1. Mn3Pt (I4/mmm): r2SCAN density 10.23 g/cm³, cohesive energy 4.32 eV/atom, states at Fermi level 0.385 per eV per atom
2. TiO(C$_{2}$O$_{4}$) (Immm): r2SCAN+rVV10 density 2.52 g/cm³, cohesive energy 6.18 eV/atom
3. SrCa7Pd2 (C2/m): r2SCAN, from the optical spectrum plasma energy of the free electrons 2.55 eV
4. BeB2 (R3m): PBEsol volume 7.5 Å³/atom
5. WNiP$_{2}$ (P6$_{3}$/mmc): r2SCAN resistivity at 300 K of a square wire 8 nm wide in r2SCAN 40.5 μΩ cm
6. TiGeO$_{3}$ (R$\bar{3}$): r2SCAN calculated Kane energy of the transition across the least direct gap 0.76 eV
7. LiLaSiS4 (Ama2): r2SCAN+rVV10 net moment 0.00 μB/atom
8. YbNiH3 (Pm-3m): r2SCAN volume 8.5 Å³/atom